Simulation summary

| Crystal | Case | Method | Remark | Result |
|---|---|---|---|---|
| the gas-phase reaction MoPhCl5 → MoCl5 + Ph | - | ωB97M-V//PBE0-D3(BJ) | not checked against measurements; unsure, as CCSD(T) disagrees | enthalpy of bond dissociation at 298 K 60.4 kJ mol⁻¹; ΔrG (298 K, 1 bar) 8 kJ mol⁻¹; ΔrG (500 K, 1 bar) -29 kJ mol⁻¹; ΔrG (700 K, 1 bar) -65 kJ mol⁻¹ |
| CH₃-functionalized a-SiO₂ with 4.1 Si-CH₃ sites per nm² | surface Si atom (bonded to 4 O, and to O of the adsorbate; 3.3 Å below the adsorbate-free surface's top heavy atom) beside intact adsorbed Hf(OMe)4, surface concentration Γ = 0.69 nm⁻² | PBEsol ΔSCF on r²SCAN+rVV10 geometries | its lab check passed, but had no case like this; one small patch, and a learned potential made the glass | EB(Si 2p3/2) (adsorbate-free surface E_vac = 0, calibrated to one experimental line) 108.08 eV; Si 2p3/2 binding energy shift relative to the substrate peak 0.25 eV |